First-principles data

Calculations on atomic F adsorbed on bare Ge(100), with buckled dimers (p(2×2)) (coverage 0.78 per nm²) with r²SCAN+rVV10 yield a substrate deformation energy E_def,sub of 0.57 eV, an interaction energy between the deformed adsorbate and the deformed surface of -5.09 eV, an Ec^nl contribution to E_ads of -0.04 eV, a ΔE_ZPE on adsorption of 0.05 eV and a maximum harmonic frequency of the adsorbate of 635 cm⁻¹.
With r²SCAN+rVV10, we obtain for H2S adsorbed on bare α-Al2O3(0001) (coverage 0.73 per nm², intact) (remark: at best metastable, as a reacted form is lower in r2SCAN+rVV10) a substrate deformation energy E_def,sub of 0.27 eV, an E_def(adsorbate) of 0.01 eV, an interaction energy between the deformed adsorbate and the deformed surface of -1.30 eV, an Ec^nl contribution to E_ads of -0.15 eV, a ΔE_ZPE on adsorption of 0.09 eV and a maximum harmonic frequency of the adsorbate of 2677 cm⁻¹.
Calculations on AlCl3 adsorbed on AlN(10-10), with one F on each top Al and one H on each top N (coverage 1.08 per nm², intact) with r²SCAN+rVV10 yield a substrate deformation energy E_def,sub of 0.19 eV, an E_def(adsorbate) of 0.34 eV, an interaction energy between the deformed adsorbate and the deformed surface of -1.93 eV, an Ec^nl contribution to E_ads of -0.35 eV, a ΔE_ZPE on adsorption of 0.03 eV and a maximum harmonic frequency of the adsorbate of 606 cm⁻¹.
Calculations on H adatom on freestanding monolayer MoSe₂ (adsorbate surface density 0.66 × 10¹⁸ m⁻²) with r²SCAN+rVV10 yield a substrate deformation energy E_def,sub of 0.28 eV, an interaction energy between the deformed adsorbate and the deformed surface of -1.34 eV, an Ec^nl contribution to E_ads of -0.04 eV, a ΔE_ZPE on adsorption of 0.18 eV and a maximum harmonic frequency of the adsorbate of 1164 cm⁻¹.